First-principles data

formula, method, remark, harmonic free energy of adsorption at 10 Pa (200 °C) [eV], harmonic free energy of adsorption at 10 Pa (300 °C) [eV], harmonic free energy of adsorption at 10 Pa (400 °C) [eV]
"CH3CH(OH)CH2NCH2 on Ni-terminated δ-Ni2Si(100), indexed with b < a < c", optB88-vdW//rev-vdW-DF2, the same calculation in rev-vdW-DF2 missed its lab check on binding energies, -0.51, -0.23, 0.05